r2SCAN molecular dynamics gives the recoil ejection of O from the surface of alpha-cristobalite SiO2 (101) (fluorine coverage: 4.9 atoms/nm²) (O sitting 1.42 Å below the top atom, 2-fold coordinated to substrate Si, one run after a 11.92 eV kick straight out along the normal, lateral cell area 1.63 nm², 0 K) a force on O at 92.49 fs (positive back toward the surface) of 0.08 eV/Å and a force on O at 128.42 fs (positive back toward the surface) of 0.00 eV/Å.

r2SCAN molecular dynamics gives the recoil ejection of O from the surface of monolayer of MoS2, then modified (added O: 0.7 per nm²) (outermost O atom with 1 O-S bond to the surface, 4.231 eV recoil along the outward surface normal, 1.40 nm² cell, 0 K, single trajectory) a force on O at 8.63 fs (positive back toward the surface) of 5.66 eV/Å, a force on O at 27.52 fs (positive back toward the surface) of 0.15 eV/Å, a force on O at 48.52 fs (positive back toward the surface) of 0.14 eV/Å and a force on O at 72.52 fs (positive back toward the surface) of 0.07 eV/Å.